Calculated properties

CH3 adlayer on Mo/Si-terminated t-MoSi2(110), periodic surface cell of 1.25 square nanometres
functional: rev-vdW-DF2
remark: the surface itself rearranges; a forced packing, past saturation
work function (11.2 per nm²): 3.96 eV
mean Bader charge per adsorbate (11.2 per nm²): -0.55 e
work function (12.0 per nm²): 4.01 eV
mean Bader charge per adsorbate (12.0 per nm²): -0.53 e

gaseous cyclo[C(CH3)(SiCl3)CHCHCHCH], 10 Pa in 100 Pa of N2
functional: unimolecular rate theory on r2SCAN-D4//PBE0-D3(BJ)
remark: the same calculation in ωB97M-V missed its lab check on main-group rates; faster routes may be missing
log10 of an upper bound on the total one-step unimolecular decomposition rate in s⁻¹ (100 °C): -16.2
log10 of an upper bound on the total one-step unimolecular decomposition rate in s⁻¹ (200 °C): -8.4
log10 of an upper bound on the total one-step unimolecular decomposition rate in s⁻¹ (300 °C): -3.4
log10 of an upper bound on the total one-step unimolecular decomposition rate in s⁻¹ (400 °C): 0.1
temperature at which an upper bound on the total one-step unimolecular decomposition rate reaches 0.01 s⁻¹: 335 °C

β-Si3N4(0001) with surface group densities of 6.0 nm⁻² for NH2 and 6.0 nm⁻² for NH, etch step (*N)2(*NH)SiH + HF(g) → (*N)2(*NH)SiF + H2(g) (HF replacing H), lateral cell size: 1.50 nm²
functional: HSE06-D3(BJ)//r2SCAN+rVV10
lowest unoccupied level of the slab (after the step, with any gaseous product gone, relative to vacuum): -0.73 eV

organosilicate glass (SiCOH) with CH3/Si = 1/3 (Si30C10O55H30 model), one NO molecule, lowest-energy site in one cell, centered 2.65 Å from the nearest atom of the pristine glass, shortest contact O–H 2.68 Å
functional: r2SCAN on r2SCAN+rVV10 geometries
remark: not checked against measurements; the glass is a bond-switching model; the search can miss sites where the gas takes an electron or reacts
solution energy (from the free gas, negative if bound): -0.11 eV

unsupported 6-cation-layer HfO2 (010) slab cleaved from the monoclinic P21/c phase, bare slab subjected to a biaxial strain of -3%
functional: r2SCAN+rVV10
remark: not checked against measurements
mean bond length of O bound to 2 cations (at the surface): 1.96 Å
mean Bader charge of O bound to 2 cations (at the surface): -1.23 e
mean bond length of O bound to 4 cations (at the surface): 2.19 Å
mean Bader charge of O bound to 4 cations (at the surface): -1.35 e

elementary step cyclo[CH2CH2CHCHCH]* → CpH* + H* over Pt(111)
functional: optB88-vdW//rev-vdW-DF2
remark: not checked against measurements
reaction energy (each species adsorbed separately): -0.10 eV

diamond cubic Si (Fd-3m), Ga on Si's site next to S on Si's site, charge +1, atom: S with 3 Si at 2.36 Å and 1 Ga at 2.64 Å, part of the defect
functional: HSE06 ΔSCF on r2SCAN geometries
remark: such values missed their lab check, which had only other elements; one k-point can split like atoms by about 0.3 eV; less sure, as charge may have moved towards the hole
core-level S 2p binding-energy shift (relative to S on Si's site at charge 0): 0.93 eV

La-doped layered hexagonal Al0.75Sc0.25N (16.7% of cation sites, layers held flat), ε_xx = ε_yy = 0% referred to the wurtzite phase's (0001) plane, one SQS realization, Al28Sc12La8N48
functional: LDA
remark: not checked against measurements
energy relative to the wurtzite film: 275.1 meV per formula unit

amorphous Ga-Zn-O with Ga:Zn = 1:2, Ga atom (neighbours O at 1.84, 1.84, 1.85 and 1.86 Å; nearest metal Zn at 2.76 Å), sample 1, generated by quenching, no defect introduced
functional: r2SCAN ΔSCF
remark: not checked against measurements; a learned potential made the glass
core-level Ga 2p binding-energy shift (relative to its element's mean in the defect-free film): -0.05 eV

gas-phase ligand exchange Cu(acac)2 + AlH(CH3)2 → CuH(acac) + Al(acac)(CH3)2, acac: acetylacetonate
functional: PW6B95-D3(BJ)//ωB97X-D3(BJ)
remark: not checked against measurements
reaction enthalpy at 298 K: -109.0 kJ/mol

amorphous In-Ga oxide (In:Ga = 1:1), In atom (neighbours O at 2.10, 2.15, 2.16, 2.17 and 2.23 Å; nearest metal In at 3.23 Å; 5.01 Å from the defect) at interstitial H (charge 0; as a hydroxyl; nearest metals Ga at 2.4 Å, Ga at 2.6 Å, In at 2.7 Å, In at 2.8 Å and Ga at 2.8 Å)
functional: HSE06 on r2SCAN geometries
remark: not checked against measurements; a learned potential made the glass; this method's Ga and In couplings were 30 to 70% too small in two measured radicals; the isotropic part lacks core polarization; this form is never the stable one in HSE06
isotropic ¹¹⁵In hyperfine coupling: 64.2 MHz
principal ¹¹⁵In hyperfine value (smallest in size): 63.4 MHz
principal ¹¹⁵In hyperfine value (middle in size): 63.9 MHz
principal ¹¹⁵In hyperfine value (largest in size): 65.4 MHz

Cu (Fm-3m), Hf migration by the vacancy mechanism, on Cu's site, paired with a vacancy of Cu
functional: RPBE on r2SCAN geometries
remark: not checked against measurements
migration barrier (in all three dimensions): 0.57 eV
top of the highest hop in which the guest moves (above the lowest guest-vacancy pair): 0.40 eV
solute-vacancy binding energy (positive if they attract): 0.15 eV